Calculated properties

InGaZnO4 with an amorphous structure, Zn atom (neighbours O at 1.94, 2.00 and 2.00 Å; H at 1.61 Å; nearest metal Ga at 2.81 Å; 1.61 Å from the defect) at an O vacancy holding one H (charge -1; as H on metal; the missing O was bonded to 1 In, 1 Ga and 1 Zn; nearest metals In at 1.6 Å, Ga at 1.7 Å, Zn at 2.5 Å, Zn at 2.7 Å and Ga at 3.7 Å)
functional: LAK on r2SCAN geometries
remark: such values missed their lab check; a learned potential made the glass; metals trap two of the electrons, and in HSE06 such forms are almost never as stable as charge +1
⁶⁷Zn quadrupole coupling C_Q (eQV_zz/h): 17.8 MHz
electric-field-gradient (EFG) asymmetry η: 0.71